DFT results

rev-vdW-DF2 predicts that the reaction SiH3CH3* → CH3* + SiH3* on Ni/Si-terminated NiSi(111) precovered with 1.7 CH2CHCH2 per nm² (1.16 nm² surface supercell) has a C-Si bond length in the transition state (breaking bond) of 2.13 Å, an imaginary frequency of the transition state (magnitude, rigid slab) of 464 1/cm, a q_ads(TS), net Bader charge of -0.24 e and a ΔZPE‡ (forward) of -0.03 eV.

rev-vdW-DF2 gives the reaction SiH3CH3* → CH3* + SiH3* on Si-terminated PtSi(011) (axes b < a < c) precovered with 3.8 CH3 per nm² (1.58 nm² cell) a C-Si bond length in the transition state (breaking bond) of 2.26 Å, an imaginary frequency of the transition state (magnitude, rigid slab) of 287 1/cm, a q_ads(TS), net Bader charge of -0.10 e and a ΔZPE‡ (forward) of -0.05 eV.

rev-vdW-DF2 predicts that the reaction SiH3CH3* → CH3* + SiH3* on Ni-terminated δ-Ni2Si(100) (axes b < a < c) precovered with 2.9 PF3 per nm² (1.05 nm² cell) (remark: the barrier may be too high, as the path starts above the reactants' lowest state; the layer rearranges into a higher form than its reference, and a lower one may exist) has a C-Si bond length in the transition state (breaking bond) of 2.65 Å, an imaginary frequency of the transition state (magnitude, rigid slab) of 103 1/cm, a q_ads(TS), net Bader charge of 0.06 e and a ΔZPE‡ (forward) of 0.01 eV.

rev-vdW-DF2 predicts that the dissociation of adsorbed cyclo[C(CH3)CH(SiI2)CHCHCH] into adsorbed methylcyclopentadienyl (MeCp) and adsorbed SiI2 on the Sc/Si-terminated (010) surface of ScSi, with lattice axes c < a < b (remark: a reactant or product has no intact minimum) has a C-Si bond length in the transition state (breaking bond) of 2.74 Å, an imaginary frequency of the transition state (magnitude, rigid slab) of 133 1/cm, a q_ads(TS), net Bader charge of -1.34 e and a ΔZPE‡ (forward) of 0.04 eV.

rev-vdW-DF2 predicts that the dissociation step *SiI3CH2CHCH2 → *CH2CHCH2 + *SiI3 on the (110) facet of CoSi2 terminated by both Co and Si has a C-Si bond length in the transition state (breaking bond) of 2.59 Å, an imaginary frequency of the transition state (magnitude, rigid slab) of 297 1/cm, a q_ads(TS), net Bader charge of -1.34 e and a ΔZPE‡ (forward) of -0.08 eV.